compound, space group, system, method, remark, result
Zn2HfO4 (010), "Pbam, No. 55", 9.6 Å slab, hybrid DFT (HSE06), -, electron affinity χ 2.39 eV
In6Al7, "R-3m, No. 166", -, DFT (PBEsol), doubtful, density of states N(E) averaged over approximately E_F ± 0.4 eV 0.397 states/eV per atom
HfPdCu, -, "(110) film, about 7 Å thick, with Mn for the outermost Cu", DFT-LDA, -, density of states N(E) averaged over approximately E_F ± 0.2 eV 0.949 states/eV per atom; spin polarization near the Fermi level -37.10 %; highest spin moment of any atom 3.275 μ_B
Cu2HgSiS2Se2 (110), "Fmm2, No. 42", 8.3 Å slab, DFT (PBEsol), -, electron affinity χ 5.41 eV